Simulation summary

compound; symmetry; system; functional; remark; result
Nb₂Co₂GaSb; No. 122; -; PBEsol; -; mh* (harmonic average over directions) 0.503 m₀
C₁₀H₁₀O₂S₂; No. 15; +1.5% biaxial strain in the (010) plane; r2SCAN+D3(BJ); -; "mh* (harmonic average over directions) 3.485 m₀; strain energy 0.410 meV/atom; ⟨σ∥⟩ (tension positive) 0.413 GPa"
SrNiYTaO₆; No. 216; -; r2SCAN; doubtful; mh* (harmonic average over directions) 0.735 m₀
Cs₆TeSO₈F₂; No. 216; +3% biaxial strain in the (111) plane, other dimensions held; PBEsol; doubtful; mh* (harmonic average over directions) 4.253 m₀
GeBi₂Te₄; No. 166; -3.6% uniaxial strain along [11-20]; r2SCAN+rVV10; -; "mh* (harmonic average over directions) 0.182 m₀; strain energy 8.413 meV/atom; uniaxial normal stress (compression negative) -2.314 GPa"
cubic CaSiO₃ perovskite; -; -4.5% uniaxial strain along [001], other dimensions held; LDA (VWN); -; mh* (harmonic average over directions) 0.862 m₀
ScSb₃Se₄Te₂; No. 8; -; mTASK; -; mh* (harmonic average over directions) 0.666 m₀
C₂HgN₂; No. 122; -; EV93; -; mh* (harmonic average over directions) 2.586 m₀
KSrHgSb; P-43m; -; LDA; -; mh* (harmonic average over directions) 0.283 m₀
LiNbO3-type MgTiO₃; No. 161; -2% biaxial strain in the (0001) plane; r2SCAN; -; "mh* (harmonic average over directions) 1.824 m₀; strain energy 10.38 meV/atom; ⟨σ∥⟩ (tension positive) -8.342 GPa"
MgZn₆Se₅Te₂; No. 160; +1.6% biaxial strain in the (0001) plane, other dimensions held; r2SCAN; -; "mh* (harmonic average over directions) 0.396 m₀; strain energy 4.858 meV/atom; ⟨σ∥⟩ (tension positive) 1.997 GPa"
Ba₂TlNbO₆; No. 148; +0.8% uniaxial strain along [0001]; PBEsol; doubtful; mh* (harmonic average over directions) 0.769 m₀
Hf₂GeSiO₈; No. 115; +1% biaxial strain in the (001) plane; mBJ; -; mh* (harmonic average over directions) 3.106 m₀
Cs₂SiS₃; No. 12; +3% uniaxial strain along [100]; PBEsol; -; "mh* (harmonic average over directions) 1.912 m₀; strain energy 1.935 meV/atom; uniaxial normal stress (compression negative) 0.667 GPa"
WMoS3Se; -; sheet, -2% uniaxial strain in its plane, at right angles to a shortest lattice vector; WC; -; mh* (harmonic average over directions) 0.496 m₀
Mg₂PbCl₆; No. 162; -; r2SCAN; doubtful; mh* (harmonic average over directions) 1.203 m₀
SrPbIn₂Al₂Te₈; No. 89; -; mBJ; -; mh* (harmonic average over directions) 0.696 m₀
AuBGeS₄; No. 82; -; MS0; -; mh* (harmonic average over directions) 1.371 m₀
SnB₂Te₄; No. 97; -; r2SCAN; -; mh* (harmonic average over directions) 0.327 m₀
Ba₂CaSe₃; No. 164; -; r2SCAN; -; "mh* (harmonic average over directions) 0.546 m₀; Voigt–Reuss–Hill shear modulus 25.16 GPa; Hill-averaged Young's modulus 63.02 GPa; C11 71.75 GPa; C12 24.02 GPa"
GaAlO3; P2/m; -; PBEsol; doubtful; mh* (harmonic average over directions) 2.255 m₀
C₈H₈N₂O₂; No. 15; at 1.5 GPa; HISS; doubtful; mh* (harmonic average over directions) 4.501 m₀
MgGeIn₂Sb₂O₈; No. 8; on the lattice of MgGeAl2In2O8; r2SCAN; -; mh* (harmonic average over directions) 1.321 m₀
PbTaNbV₂O₁₁; No. 160; -; r2SCAN; -; mh* (harmonic average over directions) 2.048 m₀
Cs2NaScCl6 double perovskite; Fm-3m; -; HSE06; doubtful; mh* (harmonic average over directions) 1.802 m₀
GdScO₃; No. 194; -; PBEsol+SOC; doubtful; mh* (harmonic average over directions) 1.636 m₀
Ba₃CaHf₂S₈; No. 164; -; LDA; -; mh* (harmonic average over directions) 0.887 m₀
Pb₃CdTe₄; No. 166; -; PBEsol; doubtful: the gap is so narrow that the bands may be inverted; mh* (harmonic average over directions) 0.232 m₀
C₁₀H₆Cl₂N₂S₂; No. 2; at 3 GPa; LDA; -; mh* (harmonic average over directions) 4.427 m₀
Al2Se3S2; Cm; +2% uniaxial strain along [010]; optB88-vdW; -; mh* (harmonic average over directions) 2.846 m₀
C₄H₆I₂N₂Zn; No. 63; at 2 GPa; rVV10; doubtful; mh* (harmonic average over directions) 0.857 m₀
high quartz (SiO₂); -; -; r2SCAN; doubtful; mh* (harmonic average over directions) 2.768 m₀